Computed values

1. Sn4SeS5 (space group Pm): r2SCAN+rVV10 mean Se–neighbor distance (3 nearest neighbors) 2.712 Å, mean S–neighbor distance (3 nearest neighbors) 2.683 Å
2. monoclinic Hf2ZrS2Te2Se2 (space group C2/m, #12): r2SCAN+D3(BJ) mean Se–neighbor distance (3 nearest neighbors) 2.685 Å, mean Te–neighbor distance (3 nearest neighbors) 2.889 Å
3. orthorhombic WAlSe3S (space group Amm2, #38): r²SCAN mean Se–neighbor distance (3 nearest neighbors) 2.560 Å
4. MgZnGeSe3S (space group P1): GGA-PBEsol mean Se–neighbor distance (3 nearest neighbors) 2.475 Å
5. monoclinic FrAgCu2TeSe (space group C2/m, #12), 2 + 2 superlattice: r²SCAN mean Se–neighbor distance (3 nearest neighbors) 2.363 Å, mean Te–neighbor distance (3 nearest neighbors) 2.543 Å
6. monoclinic Zr2Pt2S2Te5Se (space group Cm, #8): r2SCAN+D3(BJ) mean Se–neighbor distance (3 nearest neighbors) 2.625 Å, mean Te–neighbor distance (3 nearest neighbors) 2.864 Å
7. monoclinic Sn2Se2S (space group Pm, #6): rVV10 mean Se–neighbor distance (3 nearest neighbors) 2.838 Å, mean S–neighbor distance (3 nearest neighbors) 2.787 Å
8. monoclinic Ga2TeSe2 (space group Cm, #8): r2SCAN+D3(BJ) mean Se–neighbor distance (3 nearest neighbors) 2.515 Å, mean Te–neighbor distance (3 nearest neighbors) 2.671 Å
9. monoclinic TaSn3S5Te2Se (space group Pm, #6): r2SCAN+rVV10 mean Se–neighbor distance (3 nearest neighbors) 2.703 Å, mean Te–neighbor distance (3 nearest neighbors) 2.887 Å
10. monoclinic Ga2Se3 (space group C2/m, #12): r2SCAN+D3(BJ) mean Se–neighbor distance (3 nearest neighbors) 2.491 Å
11. triclinic W4Se3S3Te2 (space group P1, #1): r2SCAN+D3(BJ) mean Se–neighbor distance (3 nearest neighbors) 2.531 Å
12. monoclinic W2Mo2Te7Se (space group Pm, #6): r2SCAN+rVV10 mean Se–neighbor distance (3 nearest neighbors) 2.553 Å, mean Te–neighbor distance (3 nearest neighbors) 2.720 Å